{"formula": "AlGeSe", "sg": "R-3m", "xc": "an optimally tuned hybrid with spin-orbit coupling", "calculated band-gap energy [eV]": 1.5}
{"formula": "Al2Hf5N3(01-12) slab", "sg": "R-3m", "xc": "r²SCAN", "workfunction [eV]": 3.5}
{"formula": "RuIr2Zn9", "sg": "I4/mmm", "xc": "r²SCAN", "net magnetization [μB/atom]": 0.0}
{"formula": "NiNb3F18", "sg": "R32", "xc": "r2SCAN+rVV10", "compression modulus [GPa]": 26}